DFT results

Formula, Space group, Method, Result
VNi6Ir, Amm2, r2SCAN meta-GGA, electronic density of states N(EF) with SO coupling 0.97 per eV per atom; cohesive energy per atom with spin-orbit coupling (SOC) 4.93 eV atom⁻¹
cubic SnAuRhNi, "F-43m, No. 216", r2SCAN meta-GGA, electronic density of states N(EF) with SO coupling 0.65 per eV per atom